Simulation summary

Ba3CoFeO7 in No. 107 / r2SCAN / atomic volume: 13.8 Å³/atom
Mn2(PO4)(OH)·5H2O in No. 1 / r²SCAN+U+rVV10 / density: 2.52 g/cm^3 / energy relative to competing phases: 60 meV/atom